monoclinic WPt3 (space group C2/m); DFT (r2SCAN); formation energy: -0.3 eV per atom
TiAl4C4 (space group P-3m1); DFT (r2SCAN); density: 3.39 g/cm³; energy above competing phases: 63 meV/atom; cohesive energy: 5.83 eV/atom; states at Fermi level: 0.17 per eV per atom
monoclinic KGdCuWO6 (space group P2_1); DFT (r2SCAN); formation energy: -2.4 eV per atom
monoclinic Ca4TeS3 (20-1) surface (space group P2_1/m); r2SCAN+rVV10; ionization potential: 4.1 eV
tetragonal Mg3ZnSe4 (space group I-42m); r2SCAN+rVV10 (remark: no self-trapped carrier was found); hole self-trapping energy: 0.00 eV
tetragonal Hf13Ta2WC9N7 (space group P4/mmm); DFT (r2SCAN); formation energy: -1.4 eV per atom
WMoC (space group Pca21), (211) surface; DFT (r2SCAN); surface energy: 2.9 J/m²
Ti2VC3 (space group P63/mmc); DFT-PBEsol; volume: 9 Å³ per atom
SbTe5 (space group P2/m), (10-2) surface; r2SCAN+rVV10 (remark: perhaps lowered by a distortion); surface energy: 0.3 J/m²
orthorhombic Lu3Ru2Ge3 (space group Cmcm); DFT (r2SCAN); formation energy: -0.8 eV per atom
orthorhombic MgCuGa2 (130) surface (space group Cmcm); DFT (r2SCAN); work function: 4.1 eV
orthorhombic Mg7Zn3O10 (space group Cmmm); a search for surface states (r2SCAN) (remark: may differ on a face or cut of like energy); calculated reach of empty surface states into the gap: 0.53 eV; calculated reach of filled surface states into the gap: 0.19 eV; calculated part of the gap that surface states fill: 0.71 eV
rhombohedral LiLuO2 (space group R-3m); DFT (r2SCAN); bulk modulus: 99 GPa
orthorhombic Mg2NiB6 (space group Pbam); DFT (r2SCAN) (remark: the magnetic order is undecided); net magnetic moment: 0.0 μB per atom
rhombohedral Zn4SeS3 (space group R3m), Zn-site Li; derived from HSE06 and from a hydrogen-like model (on r2SCAN's band mass); distance of the dopant's acceptor level from the nearer band edge: 0.13 eV
monoclinic MgVSi2O6 (space group P2_1/c); r2SCAN+U; volume: 11 Å³ per atom